According to r2SCAN meta-GGA, H_i in a-Sn-Zn-O (Sn:Zn = 1:1) (mean over samples) (remark: a learned potential made the glass; the activation energy is too high, to judge by measurements on In-Ga-Zn oxides) has a long-range migration barrier from the lowest-energy site, charge state +1 of 1.20 eV. At the HSE06 (relaxed in HSE06) level, H interstitial in amorphous SnO2 (156-atom sample no. 5) (remark: a learned potential made the glass; the activation energy is too high, to judge by measurements on In-Ga-Zn oxides) shows a long-range migration barrier from the lowest-energy site, charge state +1 of 1.12 eV.